Calculated properties

Calculations on the (110) surface of TiNiSb (F-43m) (12.5 Å film) with vdW-DF-C09 yield a vacuum work function of 4.1 eV. With DFT-PBEsol, we obtain for a substitutional Ag impurity at the Pd site (Ag$_{\mathrm{Pd}}$) in tetragonal Hf$_{2}$PdCu$_{2}$ (P4/mbm, tetragonal) (substitution level 1/6) a substitutional energy of 1.0 eV.